Computed values

thermal ALD of molybdenum films on Mo(110) from Mo(C₆H₆)(CO)₃, with (CH₃)₃CNH₂ as the second reactant, doses: 10 Pa for 2 s then 100 Pa for 10 s, with 5 s purges; a mean-field microkinetic model on optB88-vdW//rev-vdW-DF2 (worse than guessing on published processes) (remark: this model missed its lab check; the model has no sink for the precursor's carbon, so any that stays limits growth; self-limited growth, with solid C favoured; the precursor alone deposits more if its residues can form a compound; growth that counts as self-limited may still rise with the dose); net growth per cycle of molybdenum at a deposition temperature of 400 °C 2.7 atoms/nm²